First-principles data

formula; system; functional; remark; result
stepped Ru(10-15) with one Ru atom at a depth of 0.8 Å replaced by Sc; -; r2SCAN+rVV10 on rescaled rev-vdW-DF2 geometries; the same calculation in rev-vdW-DF2 missed its lab check on pure metals; "ΔE_sub (Sc from Sc(s), Ru to Ru(s)) -1.98 eV; segregation energy relative to the equivalent site 3.9 Å below the surface (negative if this site is favored) -1.41 eV"
Nb substituting for one Si atom at a depth of 0.4 Å in Si-terminated ZrSi2(021); cell axes ordered c < a < b, Nb displaced from the lattice site after relaxation; r2SCAN+rVV10 on rescaled rev-vdW-DF2 geometries; "the same calculation in rev-vdW-DF2 missed its lab check on pure metals; metastable, as a structure with a displaced host atom lies lower"; "ΔE_sub (Nb from Nb(s), Si to Si(s)) 2.34 eV; segregation energy relative to the equivalent site 5.3 Å below the surface (negative if this site is favored) -0.27 eV"
Mo substituting for one Si atom at a depth of 5.0 Å in Ni/Si-terminated NiSi(010); lattice constants ordered b < a < c; rev-vdW-DF2; this method missed its lab check on pure metals; ΔE_sub (Mo from Mo(s), Si to Si(s)) 2.93 eV
Nb atom occupying an Ta site in amorphous Ta50N32O18; site-averaged; RPBE on r2SCAN geometries; "not checked against measurements; a learned potential made the glass"; substitutional formation energy referenced to bulk Nb and bulk Ta -0.14 eV
Zr substituting for one Ti atom at a depth of 5.1 Å in Si/Ti-terminated TiSi(210); in the b < c < a setting; r2SCAN+rVV10 on rescaled rev-vdW-DF2 geometries; the same calculation in rev-vdW-DF2 missed its lab check on pure metals; ΔE_sub (Zr from Zr(s), Ti to Ti(s)) -0.04 eV
B atom occupying an W site in amorphous W39Si23N38; site-averaged; PBEsol on r2SCAN geometries; "not checked against measurements; a learned potential made the glass"; substitutional formation energy referenced to bulk B and bulk W 0.71 eV
Bi atom occupying an W site in amorphous W4N; site-averaged; DFT (r2SCAN); "not checked against measurements; a learned potential made the glass"; substitutional formation energy referenced to bulk Bi and bulk W 2.73 eV
Bi atom occupying an Ni site in amorphous Ni60Nb40; site-averaged; RPBE on r2SCAN geometries; "not checked against measurements; a learned potential made the glass; only 2 sites gave a value"; substitutional formation energy referenced to bulk Bi and bulk Ni 2.01 eV
Mo_Si in Ti5Si3(0001) (Si/Ti-terminated, site depth 2.6 Å); -; rev-vdW-DF2; this method missed its lab check on pure metals; "ΔE_sub (Mo from Mo(s), Si to Si(s)) 2.57 eV; segregation energy relative to the equivalent site 5.1 Å below the surface (negative if this site is favored) -0.31 eV"
Nb in place of one Cu atom in the top plane of the Cu(100) surface; -; RPBE on rescaled rev-vdW-DF2 geometries; the same calculation in rev-vdW-DF2 missed its lab check on pure metals; "ΔE_sub (Nb from Nb(s), Cu to Cu(s)) 1.87 eV; segregation energy relative to the equivalent site 5.4 Å below the surface (negative if this site is favored) 0.80 eV"
Si-terminated TaSi2(10-12) with one Ta atom 0.8 Å below the surface replaced by Ir; -; RPBE on rescaled rev-vdW-DF2 geometries; the same calculation in rev-vdW-DF2 missed its lab check on pure metals; "ΔE_sub (Ir from Ir(s), Ta to Ta(s)) -0.22 eV; segregation energy relative to the equivalent site 4.2 Å below the surface (negative if this site is favored) -1.26 eV"
Nb in place of one Rh atom 2.3 Å below the Al/Rh-terminated RhAl(110) surface; -; rev-vdW-DF2; this method missed its lab check on pure metals; "ΔE_sub (Nb from Nb(s), Rh to Rh(s)) 2.48 eV; segregation energy relative to the equivalent site 4.3 Å below the surface (negative if this site is favored) -0.75 eV"
single Zr-for-Si substitution in the terminating Co/Si plane of CoSi2(110); -; r2SCAN+rVV10 on rescaled rev-vdW-DF2 geometries; the same calculation in rev-vdW-DF2 missed its lab check on pure metals; "ΔE_sub (Zr from Zr(s), Si to Si(s)) -0.29 eV; segregation energy relative to the equivalent site 3.8 Å below the surface (negative if this site is favored) -0.97 eV"
Ga atom occupying an Ir site in amorphous Ir45Ta55; site-averaged; RPBE on r2SCAN geometries; "not checked against measurements; a learned potential made the glass; only 2 sites gave a value"; substitutional formation energy referenced to bulk Ga and bulk Ir 0.54 eV
K atom occupying an Ta site in amorphous Ta50Si20N30; site-averaged; RPBE on r2SCAN geometries; "not checked against measurements; a learned potential made the glass"; substitutional formation energy referenced to bulk K and bulk Ta 3.87 eV
Zn on Ru's site in amorphous Ru72B28; mean over sites; PBEsol on r2SCAN geometries; "not checked against measurements; a learned potential made the glass"; substitutional formation energy referenced to bulk Zn and bulk Ru 0.01 eV